Crystal & Method & Minimum bond length from adsorbed-species silicon to surface ruthenium [Å] & Minimum bond length from adsorbed-species hydrogen to surface ruthenium [Å] & Internal C-H bond length of the adsorbate [Å] & Internal C-Si bond length of the adsorbate [Å] & r_max(Si–H), adsorbate-internal bonds [Å] \\
\hline
SiH3CH3* on mixed Ru/Si-terminated RuSi(110) (CsCl structure) & rev-vdW-DF2 & 2.48 & 1.68 & 1.10 & 1.88 & 1.81 \\